Relaxed structures from a DFT study of the N vacancy at the perfect basal screw dislocation in AlN (P63mc)

They can include metastable forms and reference structures, such as a clean host or a free molecule. Learned potentials proposed many of the starting structures, and made any amorphous part.

The defect in the dipole's cell (Al288N287, charge -3), relaxed in r2SCAN:
575
Lattice="16.2484 -14.9327 1.5532 16.1962 14.9327 -1.5536 0 0 12.4276" pbc="T T T"
N 22.724 7.148 -0.671
Al 10.127 7.755 -0.587
Al 20.938 7.745 -0.488
N 20.934 9.659 -0.459
N 20.89 4.751 -0.398
Al 11.937 5.279 -0.386
N 11.926 7.168 -0.431
N 17.312 7.194 -0.371
Al 15.519 7.777 -0.359
N 15.52 9.672 -0.353
Al 11.916 10.261 -0.434
Al 17.313 10.261 -0.352
Al 20.892 2.837 -0.277
N 15.525 4.699 -0.289
Al 17.321 5.295 -0.306
N 17.314 12.157 -0.279
N 11.925 2.184 -0.169
Al 15.517 12.751 -0.248
N 17.317 2.22 -0.148
Al 15.532 2.8 -0.148
N 15.57 -0.281 0.1
N 20.972 -0.229 0.061
Al 11.963 0.283 0.149
Al 17.372 0.318 0.061
Al 15.58 -2.179 0.249
N 3.776 2.192 0.19
Al 29.055 2.812 0.203
N 11.968 -2.798 0.347
Al 21.036 -2.106 0.347
N 10.203 -0.317 0.344
N 25.481 2.338 0.418
Al 10.18 -2.206 0.494
Al 7.441 2.777 0.525
N 10.171 -5.275 0.616
N 7.44 4.668 0.589
Al 25.446 5.236 0.603
Al 22.764 -4.682 0.66
N 22.745 -2.834 0.713
N 26.387 -5.298 0.949
Al 6.534 -4.692 0.926
Al 23.644 7.733 0.853
N 6.519 -2.784 0.958
Al 23.655 2.713 0.98
N 23.665 4.689 0.966
Al 9.225 5.26 0.958
N 9.219 7.149 0.955
Al 26.38 -2.153 1.112
N 20.01 7.202 1.088
Al 12.824 7.771 1.13
N 12.83 9.659 1.126
Al 20.02 10.243 1.111
N 28.187 -2.788 1.229
Al 4.728 -2.212 1.174
N 9.177 2.172 1.235
N 12.839 4.683 1.193
Al 20.018 5.301 1.162
N 14.621 7.182 1.195
Al 18.219 7.776 1.174
N 18.218 9.674 1.191
Al 14.616 10.262 1.204
N 26.49 -0.276 1.341
Al 6.48 0.311 1.307
N 19.996 2.244 1.335
N 18.215 4.717 1.256
Al 14.63 5.287 1.251
N 14.628 12.155 1.292
Al 18.218 12.738 1.282
N 4.719 -0.312 1.379
N 14.623 2.202 1.423
Al 12.837 2.79 1.369
Al 18.225 2.811 1.385
N 31.778 -0.284 1.457
Al 1.116 0.304 1.473
Al 28.206 0.326 1.46
N 18.284 -0.262 1.635
Al 14.663 0.302 1.634
Al 20.119 0.346 1.589
N 14.659 -12.719 1.687
Al 18.244 -12.134 1.706
N 12.88 -0.301 1.716
N 18.264 -10.238 1.844
N 14.67 -2.777 1.819
Al 18.293 -2.158 1.807
N 28.19 2.228 1.765
Al 4.684 2.799 1.785
N 12.884 -10.22 1.918
Al 14.672 -9.64 1.855
Al 20.055 -9.642 1.933
N 14.674 -7.741 1.914
Al 18.271 -7.146 1.931
N 18.274 -5.254 1.914
Al 14.675 -4.672 1.906
N 20.066 -2.754 1.908
Al 12.878 -2.199 1.87
Al 9.223 0.26 1.89
N 6.436 2.162 1.944
N 20.056 -7.757 2.023
Al 12.875 -7.159 1.981
N 12.881 -5.264 1.99
Al 20.078 -4.644 1.98
Al 26.396 2.839 1.954
N 9.238 -2.786 2.092
N 26.403 4.736 2.137
Al 6.507 5.263 2.132
N 9.248 -7.763 2.164
N 23.692 -5.303 2.236
Al 9.25 -4.695 2.183
Al 23.674 -7.181 2.254
Al 23.728 -2.196 2.253
N 23.954 -0.416 2.298
N 22.724 7.184 2.442
N 7.456 -5.276 2.452
Al 25.485 -4.7 2.496
Al 7.455 -2.204 2.498
Al 22.74 5.267 2.503
Al 10.128 7.755 2.528
N 25.517 -2.842 2.622
N 10.153 4.668 2.558
Al 20.932 7.766 2.619
N 20.933 9.671 2.649
N 3.814 -2.788 2.728
N 7.503 -0.307 2.711
N 22.686 2.187 2.687
N 20.931 4.726 2.714
Al 11.937 5.279 2.721
N 11.927 7.169 2.677
N 17.312 7.194 2.736
Al 15.518 7.777 2.748
Al 11.923 10.252 2.677
Al 29.076 -2.179 2.811
Al 10.149 2.786 2.776
Al 20.935 2.816 2.836
N 15.524 4.699 2.819
Al 17.319 5.296 2.8
N 15.521 9.672 2.757
Al 17.315 10.26 2.755
N 17.316 12.156 2.829
Al 25.508 0.267 2.929
N 11.924 2.185 2.936
Al 15.519 12.749 2.863
N 2.024 -0.295 3
N 29.118 -0.285 2.997
Al 3.806 0.303 2.982
Al 30.882 0.311 3.04
N 17.31 2.218 2.959
Al 15.527 2.8 2.958
N 17.35 -12.731 3.237
N 15.569 -0.282 3.202
N 20.97 -0.283 3.237
Al 17.367 0.318 3.156
Al 15.56 -12.13 3.253
Al 11.961 0.284 3.252
Al 22.75 0.331 3.336
N 3.778 2.192 3.296
Al 29.082 2.814 3.318
N 15.577 -10.231 3.394
Al 17.366 -9.638 3.404
N 17.366 -2.764 3.37
Al 15.578 -2.18 3.352
N 10.202 -0.316 3.448
N 20.96 -10.24 3.486
Al 11.981 -9.631 3.503
N 11.973 -7.732 3.544
N 17.368 -7.744 3.475
Al 15.575 -7.151 3.466
N 15.578 -5.257 3.461
Al 11.969 -4.691 3.55
Al 17.376 -4.658 3.454
N 11.968 -2.796 3.452
Al 20.99 -2.18 3.466
N 25.446 2.219 3.492
Al 20.966 -7.159 3.59
N 20.969 -5.27 3.561
Al 10.18 -2.203 3.598
Al 7.441 2.777 3.632
Al 10.162 -7.177 3.696
N 10.172 -5.268 3.722
N 7.44 4.667 3.696
Al 25.456 5.289 3.71
N 22.754 -7.78 3.78
Al 22.77 -4.674 3.755
N 22.751 -2.803 3.77
Al 6.535 -4.686 4.028
Al 23.644 7.767 3.966
N 26.39 -5.296 4.076
N 6.519 -2.78 4.063
Al 23.681 2.803 4.103
N 23.669 4.715 4.056
Al 9.223 5.263 4.066
N 9.214 7.153 4.064
Al 26.398 -2.185 4.217
N 20.01 7.201 4.188
Al 12.823 7.773 4.24
N 12.83 9.661 4.24
Al 20.018 10.252 4.219
N 28.194 -2.795 4.341
Al 4.728 -2.21 4.28
N 9.177 2.172 4.342
N 12.837 4.685 4.301
Al 20.019 5.3 4.261
N 14.619 7.184 4.302
Al 18.217 7.778 4.28
N 18.219 9.676 4.299
Al 14.616 10.263 4.313
Al 6.48 0.312 4.414
N 19.994 2.227 4.43
N 18.218 4.716 4.359
Al 14.626 5.289 4.356
N 14.624 12.156 4.402
Al 18.216 12.74 4.391
N 4.718 -0.31 4.486
N 26.468 -0.306 4.46
N 14.615 2.202 4.526
Al 12.832 2.792 4.475
Al 18.218 2.812 4.485
N 31.785 -0.287 4.576
Al 1.121 0.305 4.584
Al 28.197 0.313 4.574
N 18.25 -0.273 4.742
Al 14.653 0.301 4.734
Al 20.046 0.331 4.725
N 14.678 -12.721 4.799
Al 18.247 -12.133 4.813
N 12.873 -0.301 4.819
N 14.668 -2.778 4.922
Al 18.271 -2.173 4.917
N 28.179 2.221 4.858
Al 4.683 2.799 4.892
N 12.897 -10.219 5.031
N 18.265 -10.236 4.951
Al 14.681 -9.637 4.964
Al 20.056 -9.64 5.039
N 14.676 -7.74 5.021
Al 18.268 -7.15 5.037
N 18.268 -5.259 5.02
Al 14.675 -4.672 5.012
N 20.049 -2.77 5.023
Al 12.876 -2.197 4.975
Al 9.223 0.26 4.997
Al 26.384 2.812 5.029
N 20.056 -7.753 5.127
Al 12.877 -7.156 5.09
N 12.881 -5.262 5.098
Al 20.069 -4.66 5.095
N 6.436 2.163 5.051
N 9.24 -2.779 5.198
N 23.746 -0.278 5.151
N 26.395 4.715 5.218
Al 6.506 5.263 5.238
N 9.246 -7.735 5.274
N 23.681 -5.285 5.336
Al 9.253 -4.684 5.289
Al 23.68 -2.153 5.313
Al 23.67 -7.172 5.36
N 22.72 7.199 5.541
N 7.457 -5.256 5.56
Al 25.466 -4.671 5.604
Al 7.455 -2.202 5.605
Al 22.729 5.292 5.608
Al 10.123 7.767 5.633
N 25.463 -2.783 5.721
N 22.664 2.225 5.746
N 10.152 4.669 5.665
Al 20.926 7.774 5.723
N 3.813 -2.782 5.835
N 7.503 -0.306 5.818
N 20.922 4.737 5.816
Al 11.934 5.283 5.829
N 11.921 7.175 5.784
N 17.309 7.197 5.84
N 20.931 9.676 5.754
Al 11.914 10.263 5.785
Al 29.073 -2.177 5.924
Al 10.149 2.786 5.884
Al 20.91 2.83 5.941
N 15.52 4.702 5.923
Al 17.314 5.3 5.902
Al 15.516 7.78 5.856
N 15.518 9.675 5.866
Al 17.312 10.262 5.863
N 17.311 12.158 5.937
Al 25.416 0.287 5.992
N 11.923 2.185 6.044
Al 15.513 12.752 5.973
N 2.024 -0.294 6.112
N 29.103 -0.284 6.11
Al 3.806 0.303 6.091
N 17.294 2.219 6.055
Al 15.515 2.803 6.061
Al 30.872 0.311 6.151
N 17.356 -12.73 6.346
N 15.543 -0.286 6.304
N 20.922 -0.273 6.333
Al 17.327 0.319 6.258
Al 15.569 -12.129 6.365
Al 11.961 0.284 6.361
N 3.778 2.193 6.405
Al 29.078 2.812 6.417
N 15.582 -10.23 6.503
Al 17.369 -9.639 6.513
N 17.354 -2.773 6.478
Al 15.569 -2.183 6.46
Al 22.688 0.37 6.46
N 20.959 -10.24 6.592
Al 11.98 -9.635 6.605
N 17.367 -7.746 6.583
Al 15.575 -7.152 6.575
N 15.573 -5.259 6.569
Al 17.371 -4.664 6.563
N 11.97 -2.792 6.559
Al 20.961 -2.175 6.584
N 10.202 -0.315 6.557
N 25.409 2.23 6.553
N 11.969 -7.734 6.651
Al 20.966 -7.162 6.699
N 20.966 -5.274 6.67
Al 11.972 -4.685 6.658
Al 10.181 -2.202 6.707
Al 7.441 2.778 6.739
Al 10.167 -7.157 6.806
N 10.174 -5.256 6.829
N 22.734 -2.778 6.831
N 7.439 4.669 6.802
Al 25.458 5.302 6.801
N 22.753 -7.781 6.882
Al 22.76 -4.661 6.857
Al 6.534 -4.68 7.14
N 23.673 4.75 7.135
Al 23.641 7.758 7.079
N 26.38 -5.277 7.174
N 6.519 -2.776 7.172
Al 23.653 2.856 7.171
Al 9.223 5.264 7.172
N 9.214 7.154 7.168
Al 26.374 -2.149 7.331
N 20.005 7.209 7.289
Al 12.819 7.778 7.346
N 12.822 9.668 7.345
Al 20.018 10.25 7.328
N 28.171 -2.781 7.445
Al 4.727 -2.208 7.389
N 9.176 2.172 7.45
N 12.836 4.686 7.407
Al 20.008 5.313 7.365
N 14.615 7.187 7.409
Al 18.214 7.781 7.386
N 18.217 9.678 7.405
Al 14.609 10.267 7.42
N 26.396 -0.271 7.541
Al 6.481 0.312 7.522
N 19.953 2.238 7.513
N 18.206 4.723 7.46
Al 14.624 5.291 7.464
N 14.61 12.162 7.508
Al 18.217 12.74 7.497
N 4.72 -0.309 7.594
N 14.617 2.203 7.636
Al 12.832 2.793 7.584
Al 18.191 2.822 7.584
N 31.774 -0.284 7.686
Al 1.113 0.304 7.693
Al 28.148 0.317 7.675
N 18.195 -0.28 7.828
Al 14.653 0.301 7.848
Al 19.967 0.342 7.803
N 14.673 -12.721 7.901
Al 18.246 -12.134 7.924
N 12.873 -0.301 7.93
N 28.172 2.223 7.946
N 14.668 -2.778 8.034
Al 18.262 -2.175 8.025
Al 4.684 2.799 8
N 12.894 -10.22 8.132
N 18.265 -10.237 8.06
Al 14.679 -9.638 8.071
Al 20.055 -9.643 8.147
N 14.675 -7.741 8.128
Al 18.267 -7.152 8.146
N 18.263 -5.264 8.128
Al 14.675 -4.673 8.122
N 20.035 -2.786 8.125
Al 12.876 -2.196 8.085
N 23.697 -0.284 8.091
Al 9.224 0.26 8.106
Al 26.385 2.83 8.097
N 20.055 -7.757 8.233
Al 12.877 -7.157 8.197
N 12.88 -5.263 8.205
Al 20.065 -4.667 8.207
N 6.436 2.162 8.158
N 9.239 -2.781 8.307
N 26.395 4.731 8.298
Al 6.507 5.263 8.345
N 9.249 -7.726 8.37
N 23.68 -5.294 8.426
Al 9.252 -4.687 8.4
Al 23.654 -2.16 8.411
Al 23.669 -7.176 8.461
N 22.719 7.176 8.649
N 7.455 -5.261 8.668
Al 25.456 -4.662 8.709
Al 7.455 -2.202 8.715
N 22.621 2.315 8.706
Al 22.731 5.246 8.731
Al 10.12 7.769 8.738
N 25.443 -2.775 8.817
N 10.152 4.668 8.771
Al 20.93 7.761 8.831
N 3.813 -2.784 8.943
N 7.504 -0.306 8.927
N 20.898 4.758 8.918
Al 11.934 5.284 8.936
N 11.919 7.175 8.891
N 17.309 7.198 8.948
N 20.931 9.669 8.86
Al 11.904 10.269 8.892
Al 29.052 -2.17 9.034
Al 10.149 2.786 8.991
Al 20.884 2.861 9.013
N 15.52 4.701 9.03
Al 17.313 5.301 9.012
Al 15.515 7.781 8.962
N 15.518 9.675 8.969
Al 17.312 10.262 8.969
N 17.311 12.158 9.041
Al 25.328 0.369 9.146
Al 15.513 12.752 9.075
N 2.024 -0.294 9.216
N 29.068 -0.277 9.212
Al 3.805 0.303 9.198
N 11.924 2.185 9.153
N 17.3 2.218 9.167
Al 15.52 2.802 9.172
N 20.822 -0.287 9.337
Al 30.847 0.31 9.257
N 15.55 -0.285 9.419
Al 17.342 0.316 9.38
Al 22.582 0.436 9.369
N 17.349 -12.731 9.454
Al 15.559 -12.132 9.474
Al 11.962 0.284 9.471
N 3.777 2.193 9.512
Al 29.051 2.802 9.527
N 15.577 -10.233 9.61
Al 17.365 -9.64 9.622
N 17.359 -2.769 9.594
Al 15.573 -2.181 9.572
N 25.466 2.283 9.619
N 20.959 -10.241 9.7
Al 11.977 -9.635 9.71
N 17.367 -7.747 9.692
Al 15.574 -7.153 9.683
N 15.574 -5.259 9.678
Al 17.373 -4.661 9.674
N 11.97 -2.795 9.668
Al 20.975 -2.161 9.681
N 10.203 -0.317 9.666
N 11.972 -7.733 9.757
Al 20.961 -7.168 9.809
N 20.957 -5.288 9.78
Al 11.969 -4.69 9.766
Al 10.181 -2.204 9.816
Al 7.441 2.776 9.846
Al 10.163 -7.173 9.918
N 10.172 -5.265 9.938
N 22.724 -2.829 9.9
N 7.439 4.667 9.909
Al 25.432 5.248 9.907
N 22.753 -7.78 9.989
Al 22.756 -4.681 9.953
Al 6.533 -4.687 10.249
N 23.665 4.661 10.243
Al 23.639 7.736 10.185
N 26.371 -5.276 10.275
N 6.519 -2.781 10.28
Al 23.638 2.617 10.29
Al 9.222 5.263 10.277
N 9.212 7.152 10.272
Al 26.331 -2.148 10.445
N 20.004 7.21 10.4
N 12.826 9.665 10.445
Al 20.02 10.241 10.435
Al 4.727 -2.211 10.497
N 12.839 4.684 10.513
Al 20.005 5.313 10.48
N 14.618 7.185 10.515
Al 12.822 7.776 10.451
Al 18.215 7.781 10.495
N 18.216 9.678 10.512
Al 14.612 10.265 10.525
N 28.153 -2.776 10.553
N 26.331 -0.28 10.647
Al 6.481 0.31 10.629
N 9.177 2.172 10.556
N 19.987 2.24 10.619
N 18.206 4.718 10.568
Al 14.628 5.289 10.572
N 14.619 12.159 10.611
Al 18.217 12.738 10.603
N 4.719 -0.311 10.701
N 14.621 2.202 10.746
Al 12.836 2.791 10.691
Al 18.216 2.813 10.693
N 31.775 -0.284 10.78
Al 1.113 0.304 10.795
Al 28.102 0.308 10.785
N 18.243 -0.27 10.948
Al 20.06 0.335 10.924
N 14.656 -12.721 11.009
Al 18.244 -12.135 11.03
N 12.878 -0.301 11.039
Al 14.66 0.301 10.96
N 14.67 -2.777 11.144
Al 18.285 -2.164 11.135
N 28.151 2.215 11.071
Al 4.684 2.798 11.107
N 12.885 -10.227 11.239
N 18.263 -10.239 11.167
Al 14.671 -9.642 11.178
N 14.674 -7.743 11.236
N 18.269 -5.258 11.237
Al 14.675 -4.672 11.23
N 20.061 -2.767 11.243
Al 12.877 -2.198 11.193
Al 9.224 0.26 11.212
Al 26.355 2.821 11.235
Al 20.053 -9.646 11.255
N 20.054 -7.762 11.344
Al 12.875 -7.159 11.305
Al 18.269 -7.149 11.254
N 12.881 -5.264 11.312
Al 20.074 -4.653 11.315
N 6.437 2.161 11.265
N 9.238 -2.786 11.414
N 26.39 4.723 11.417
N 9.243 -7.755 11.477
N 23.67 -5.29 11.544
Al 9.249 -4.695 11.508
Al 6.507 5.262 11.452
Al 23.667 -7.172 11.572
Al 23.598 -2.111 11.58
N 7.454 -5.274 11.775
Al 25.452 -4.662 11.82
Al 7.455 -2.205 11.822
Al 22.924 0.336 11.821
Al 22.737 5.186 11.822
N 25.446 -2.79 11.95
N 22.629 2.37 11.949
N 10.153 4.668 11.877
N 3.814 -2.789 12.049
N 7.504 -0.308 12.034
Al 29.063 -2.173 12.13
Al 10.15 2.786 12.097
N 2.024 -0.296 12.32
N 29.092 -0.279 12.295
Al 3.805 0.302 12.303
Al 30.861 0.312 12.35
Al 25.338 0.372 12.367
N 17.346 -12.731 12.559
Al 15.554 -12.131 12.576
N 15.575 -10.232 12.716
Al 17.364 -9.639 12.727
N 17.367 -2.763 12.699
N 20.96 -10.242 12.808
Al 11.968 -9.638 12.815
N 17.367 -7.745 12.799
Al 15.575 -7.152 12.788
N 15.578 -5.257 12.784
Al 17.376 -4.656 12.779
N 11.97 -7.736 12.863
Al 20.964 -7.165 12.913
N 20.965 -5.286 12.884
Al 11.966 -4.694 12.872
Al 10.157 -7.188 13.02
N 22.754 -7.782 13.099
